LAK on r²SCAN geometries run on a-InGaZnO₄ (low density, 5.24 g/cc), O atom (bonded to 2 Ga and 1 Zn at 1.81 to 1.95 Å), pristine structure from quench run 1 (remark: such values missed their lab check; a learned potential made the glass) finished: ¹⁷O NMR quadrupolar coupling parameter C_Q = 4.79 MHz
r²SCAN with semicore states run on a-In–Ga–Zn–O with cation ratio In:Ga:Zn = 3:1:1, O atom (bonded to 1 In, 1 Ga and 1 Zn at 1.82 to 2.10 Å), pristine structure from quench run 3 (remark: such values missed their lab check; a learned potential made the glass; the sign means little, as η is near 1) finished: ¹⁷O NMR quadrupolar coupling parameter C_Q = 3.86 MHz